First-principles data

crystal; space group; system; theory; remark; result; observed
β-silicon nitride (0001) surface; -; 7.3 Å film; DFT-LDA; -; conduction band minimum below the vacuum level 4.22 eV; Si3N4 (amorphous): electron affinity = 2.1 eV
titanium hydride (TiH2); -; (101) surface slab, about 8 Å thick, with Cl for the outermost H; DFT (PBEsol); -; near-Fermi-level density of states (DOS, window half-width ≈ 0.2 eV) 0.426 states/eV per atom; -
Ni2SiO4; Fd-3m; neutral Si-on-Ni antisite, 28-atom cell; DFT (PBE); -; "avg. 1NN radial relaxation around the defect (+ outward, − inward) -0.228 Å; maximum change in position of a host atom 0.323 Å"; -
ZnHgSSe (11-20) surface; R3m; 4.1 Å film; DFT (PBEsol); -; valence band maximum below the vacuum level 5.72 eV; -
alpha-quartz germanium dioxide (0001) surface; -; 11.4 Å film; MACE-MPA-0+D3(BJ) (machine-learned potential); -; E_surf 0.76 J/m2; -
CaCo2As2; I4/mmm; Ge substituting for As, 10% Ge; DFT (PBE); -; "near-Fermi-level density of states (DOS, window half-width ≈ 0.4 eV) 0.663 states/eV per atom; M_tot per cell 6.505 μ_B; largest local magnetic moment (spin contribution) 0.688 μ_B"; -
niobium (Nb); -; (111) facet, 4.8 Å film; PET-MAD-S 1.6 (machine-learned potential); -; E_surf 2.62 J/m2; Nb (Im-3m): mean surface energy = 2.1 J/m² (high temperature, printed temperature unit doubtful)
K2AlInTe4; I-42m; -; HSE03; doubtful: it includes the strain energy of another functional's geometry; ΔH_mix relative to KInTe2 (I4/mcm) and KAlTe2 (I4/mcm) 2.191 meV atom⁻¹; -
AgAl; I41/amd; (001) surface, 6.3 Å film; DFT (PBE); doubtful; near-Fermi-level density of states (DOS, window half-width ≈ 0.2 eV) 0.433 states/eV per atom; -
zirconia (ZrO2); P42/nmc; La replacing Zr, 1 in 8; DFT (PBEsol); -; "lattice parameter a 3.649 Å; cell length c 5.240 Å; average distance from the dopant site to its 4 nearest neighbors 2.383 Å; relative change in mean atomic volume 4.850 %"; -
ordered W0.5Mo0.5Te2; Pm; -; PBE+D3(BJ); -; near-Fermi-level density of states (DOS, window half-width ≈ 0.4 eV) 0.332 states/eV per atom; -
Sn3GeO8; Immm; -; HSE06@PBE; -; computed VBM–CBM gap 3.00 eV; -
intermetallic LiPd6Cd; P4/mmm; -; DFT (PBEsol); -; cell volume per atom 14.7 Å3/atom; -
Cr3GeN (100) surface; P-421m; 5.3 Å film; DFT-LDA; doubtful: it includes the strain energy of another functional's geometry; E_surf 2.32 J/m2; -
chromium aluminum boride (CrAlB3); Cm; Ge replacing B (site 2 of 3), 1 in 18; r2SCAN meta-GGA; -; near-Fermi-level density of states (DOS, window half-width ≈ 0.4 eV) 0.239 states/eV per atom; -
K4BePAs; R3m; (11-20) surface, 14.2 Å film; HSE06 hybrid DFT; -; computed VBM–CBM gap 0.95 eV; -
intermetallic Ga2AuBi3 (11-20) surface; P6/mmm; 5.4 Å film; DFT (PBEsol); -; E_surf 0.36 J/m2; -
barium iron tantalate (Ba2FeTaO6); P4/mmm; N replacing O (next to 1 Fe and 1 Ta), 16.7% N; BLYP; -; "near-Fermi-level density of states (DOS, window half-width ≈ 0.4 eV) 0.187 states/eV per atom; spin polarization P close to the Fermi level -43.66 %; M_tot per cell 3.279 μ_B; largest local magnetic moment (spin contribution) 2.679 μ_B"; -
rutile titanium dioxide; P42/mnm; neutral F in an interstitial position, 24-atom cell, Ti-rich; DFT-LDA; doubtful: it includes the strain energy of another functional's geometry; formation energy E_f 0.57 eV; -
MgPbSeTe; R3m; neutral Te vacancy, 28-atom cell, from the pure elements; DFT-LDA; doubtful: it includes the strain energy of another functional's geometry; formation energy E_f 1.92 eV; -
tin platinum sulfide (SnPtS4); Imma; (110) facet, 10.2 Å film; SCAN; doubtful: it includes the strain energy of another functional's geometry; E_surf 0.62 J/m2; -
GaAl5; C2/m; (100) surface, 12.1 Å film; BLYP; doubtful: it includes the strain energy of another functional's geometry; E_surf 0.31 J/m2; -
gallium bismuthide (GaBi); -; (110) surface slab, about 11 Å thick, with Sb for the outermost Bi; HSE06+D3(BJ); -; valence band maximum below the vacuum level 4.58 eV; -
hafnium molybdenum nitride (HfMoN2); P-6m2; -; DFT (PBEsol); -; "lattice parameter a 3.605 Å; cell length c 4.385 Å; ρ 10.18 g cm⁻³; average nearest-neighbor distance 2.081 Å; minimum distance between any two atoms 2.081 Å"; -
CuPt-ordered GaP0.5As0.5 (11-20) surface; -; 6.0 Å film; DFT-LDA; -; conduction band minimum below the vacuum level 4.95 eV; -
lead tin sulfide (PbSnS2); Amm2; (010) facet, 6.2 Å film; r2SCAN meta-GGA; -; "average nearest-neighbor distance 2.543 Å; film thickness (nucleus to nucleus) 3.961 Å; minimum distance between any two atoms 2.361 Å"; -
ordered Si0.25Ge0.75; P-4m2; -; DFT-LDA; -; "VRH shear modulus G 58.85 GPa; modulus of elasticity (Hill average) 141.6 GPa; ΔH_mix from the Fd-3m end members Si and Ge 11.52 meV atom⁻¹; Poisson's ratio from the Hill-averaged bulk and shear moduli 0.203; polycrystalline longitudinal elastic wave velocity vl 5.724 km/s; vt (polycrystal) 3.495 km/s"; -
orthorhombic MgSiN2; Pna21; (100) surface, 8.0 Å film; DFT (PBE); -; "average nearest-neighbor distance 1.778 Å; film thickness (nucleus to nucleus) 6.410 Å; minimum distance between any two atoms 1.658 Å"; -
tungsten dinitride (WN2); P63/mmc; (11-20) facet, 8.8 Å film; DFT (PBE); -; E_surf 3.30 J/m2; -
C; -; P substituting for C in a sheet, 5.56% P; DFT (PBE); -; "thickness d from the bottommost to the topmost atom 1.106 Å; average distance from the dopant site to its 3 nearest neighbors 1.758 Å; ΔA_atom/A_atom 2.472 %"; -
ScTi3N4; Cmmm; C substituting for N (next to 1 Sc and 5 Ti), 25% C; DFT (PBEsol); -; near-Fermi-level density of states (DOS, window half-width ≈ 0.4 eV) 0.309 states/eV per atom; -
orthorhombic copper germanium selenide (010) surface; -; 11.9 Å film; PET-MAD-S 1.6 (machine-learned potential); -; E_surf 0.31 J/m2; -